* SrCuIrO6 in C2: r²SCAN and HSE06 (remark: signs depend on the cell's orientation) piezoelectric tensor component e34 -0.30 C/m2, piezoelectric tensor component e36 0.14 C/m2